DFT results

We ran DFT (r2SCAN) on O on C's site with added H near the SiO2/4H-SiC(11-20) interface (distance 2.5 Å from interface 1 into 4H-SiC) (remark: one site in one model; this method missed its lab check) and found that its C–H separation at charge state +1 is 1.087 angstrom, its carbon–hydrogen harmonic stretching wavenumber, charge state +1 is 3126 cm⁻¹, its anharmonic C-H stretch vibration wavenumber, q = +1 is 3020 cm⁻¹, its C-D stretch frequency in the harmonic approximation, charge state +1 is 2295 cm⁻¹ and its anharmonically corrected C-D stretch wavenumber for charge state +1 is 2237 cm⁻¹.